DFT results

Mg3Zn4O7 (R3m, no. 160), neutral vacant Zn site (Va_{Zn}) (site 2 of 4), 42-atom cell, from the pure elements
functional: PET-OMat-S (machine-learned potential)
energy of formation: 5.39 eV

MoSiC2 (P-4m2, no. 115), neutral F interstitial defect (F_{i}), under +1% of biaxial strain in the (001) plane (on the ordered crystal's own axes), 32-atom cell, from the pure elements
functional: PET-MAD-S 1.6 (machine-learned potential)
energy of formation: -0.67 eV

Pb3GeSi3C5 (P3m1, no. 156), neutral vacant Si site (Va_{Si}) (site 3 of 3), 36-atom cell, from the pure elements
functional: DFT-LDA
remark: doubtful: it includes the strain energy of another functional's geometry
energy of formation: 1.65 eV

Al7Mo (Pm-3), neutral C interstitial, 32-atom cell, from the pure elements
functional: DFT (PBEsol)
energy of formation: 1.33 eV

gamma-GaSe (R3m), neutral Se interstitial, under +2% of biaxial strain in the (0001) plane, 64-atom cell, Se-rich
functional: r2SCAN+D3(BJ)-ATM
remark: doubtful: it includes the strain energy of another functional's geometry
energy of formation: 0.90 eV

HfZrNi2Sn2 (R3m, no. 160), neutral Ni antisite on the Sn site (Ni_{Sn}) (site 1 of 2), 24-atom cell, from the pure elements
functional: DFT-LDA
energy of formation: 3.43 eV

eta2-AlCu (C2/m), neutral Cu vacancy (site 3 of 3), 30-atom cell, Cu-rich
functional: r2SCAN+D4
remark: doubtful: it includes the strain energy of another functional's geometry
energy of formation: 0.96 eV

Zn4Si3GeN8 (P1, no. 1), neutral vacant Si site (Va_{Si}) (site 2 of 3), 32-atom cell, from the pure elements
functional: MACE-MPA-0+D3(BJ) (machine-learned potential)
energy of formation: 11.14 eV